DFT results

- monoclinic gallium oxide, Al on the Ga site paired with Be on the Ga site, charge 0, at a 6-fold site of Ga and a 4-fold site of Ga, C1 symmetry, atom: the defect's Al, with 6 O as neighbours: DFT (r2SCAN) single-atom (Einstein) wavenumber (stiffest axis, with all other atoms held) 434 cm-1, single-atom (Einstein) wavenumber (middle axis, with all other atoms held) 432 cm-1, single-atom (Einstein) wavenumber (softest axis, with all other atoms held) 378 cm-1